Computed values

At the r²SCAN level, Hf_Si near the o-phase Hf0.5Zr0.5O2(100)/amorphous SiO2 heterointerface (6.0 Å into the amorphous SiO2 from interface 2, at a site bonded to 4 O) (remark: one site in one model; shallow levels aren't counted) shows a stable charge across the gap of orthorhombic Hf0.5Zr0.5O2 of 0.00 e.